Computed values

GGA-PBEsol gives the (100) surface of MgPd5Zn2 (space group I4/mmm) (4.1 Å film) an average DOS within approximately ±0.2 eV of the Fermi level of 0.190 states/eV per atom.
GGA-PBEsol predicts that the (001) surface plane of NpB₁₂ (space group Fm-3m) (3.7 Å thin film) has an average DOS within approximately ±0.2 eV of the Fermi level of 0.717 states/eV per atom and a spin polarization ratio near the Fermi energy of 41.46 %.
GGA-PBEsol predicts that the (11-20) surface plane of Ag₃Cu₂Al₃ (space group P3m1) (5.7 Å thin film) (remark: doubtful) has an average DOS within approximately ±0.2 eV of the Fermi level of 0.313 states/eV per atom.
r²SCAN gives AgGaTe₂ (space group R3m) an average DOS within approximately ±0.2 eV of the Fermi level of 0.203 states/eV per atom and a ⟨vF⟩ of 3.136 10⁵ m/s.
GGA-PBEsol predicts that a (11-20)-cut slab of Ta₂Nb₂C₃ (~8 Å thick, indexed on the ordered crystal's axes, outermost Ta replaced by W) has an average DOS within approximately ±0.2 eV of the Fermi level of 0.530 states/eV per atom.
r²SCAN predicts that Zr₂CoGa (space group P2₁/m) has an average DOS within approximately ±0.2 eV of the Fermi level of 0.696 states/eV per atom.
OFR2 predicts that BaPtAuBi₂ (space group P2₁/m) has an average DOS within approximately ±0.2 eV of the Fermi level of 0.381 states/eV per atom.
r²SCAN gives a (100)-cut slab of MgLa₂P₂ (≈12-Å-thick layer, indices in the ordered crystal's lattice basis) an average DOS within approximately ±0.2 eV of the Fermi level of 0.400 states/eV per atom.
mBEEF gives the (110) surface plane of Au₃In₂Bi₂ (space group C2/m) (12.2 Å thin film) an average DOS within approximately ±0.2 eV of the Fermi level of 0.395 states/eV per atom.
LDA gives the (110) surface of IrAu8 (space group I4/mmm) (6.1 Å film) an average DOS within approximately ±0.2 eV of the Fermi level of 0.666 states/eV per atom.
GGA-PBEsol predicts that Ag₈Sn (space group I4/mmm) (remark: doubtful) has an average DOS within approximately ±0.2 eV of the Fermi level of 0.238 states/eV per atom.
HSE06+D3(BJ) predicts that a sheet of FeRhSe2 (space group P-4m2) (1 layer) has an average DOS within approximately ±0.2 eV of the Fermi level of 0.300 states/eV per atom.
OFR2 predicts that an atomically thin sheet of IrSnS₄ (space group C2/m) (4 ML) has an average DOS within approximately ±0.2 eV of the Fermi level of 0.676 states/eV per atom.
HSE06 predicts that the (11-20) surface of CoNiCu6 (space group P3m1) (5.0 Å film) has an average DOS within approximately ±0.2 eV of the Fermi level of 0.372 states/eV per atom, a spin polarization ratio near the Fermi energy of 0.86 % and a max. atomic spin moment ms of 2.069 Bohr magnetons.
GGA-PBEsol gives the (001) surface plane of Ba₇GaBi₂O₂ (space group I4/mmm) (14.4 Å thin film) an average DOS within approximately ±0.2 eV of the Fermi level of 0.605 states/eV per atom.
r²SCAN gives the (010) surface plane of RuNi₅ (space group Pmmn) (11.2 Å thin film) an average DOS within approximately ±0.2 eV of the Fermi level of 0.944 states/eV per atom, a spin polarization ratio near the Fermi energy of -51.85 % and a max. atomic spin moment ms of 1.526 Bohr magnetons.
LDA predicts that Sc₃IrRh₂Sn₃ (space group P-62m) has an average DOS within approximately ±0.2 eV of the Fermi level of 0.660 states/eV per atom.
r²SCAN gives the (010) surface of HfCo6Ga5 (space group Cmmm) (18.3 Å film) an average DOS within approximately ±0.2 eV of the Fermi level of 0.431 states/eV per atom, a spin polarization ratio near the Fermi energy of 17.79 % and a max. atomic spin moment ms of 1.541 Bohr magnetons.
MS-PBEl gives the (100) surface plane of BaCa₂Au₂ (space group I4/mmm) (9.6 Å thin film) (remark: doubtful) an average DOS within approximately ±0.2 eV of the Fermi level of 0.680 states/eV per atom.
r2SCAN+rVV10 gives the (110) surface plane of WRh (space group P4/mmm) (11.6 Å thin film) an average DOS within approximately ±0.2 eV of the Fermi level of 0.735 states/eV per atom.
LDA predicts that the (010) surface plane of Ag₂Al (space group Cm) (4.4 Å thin film) has an average DOS within approximately ±0.2 eV of the Fermi level of 0.474 states/eV per atom.
HSE06 gives the (010) surface plane of Ag₇Cu₃ (space group Amm2) (7.9 Å thin film) an average DOS within approximately ±0.2 eV of the Fermi level of 0.223 states/eV per atom.
r2SCAN+rVV10 gives the (10-10) surface plane of Sc₃CoAl₃Sn₂ (space group P-62m) (12.0 Å thin film) an average DOS within approximately ±0.2 eV of the Fermi level of 0.528 states/eV per atom.
HSE06 predicts that the (010) surface plane of Ta₅W (space group Cmmm) (13.8 Å thin film) has an average DOS within approximately ±0.2 eV of the Fermi level of 1.010 states/eV per atom.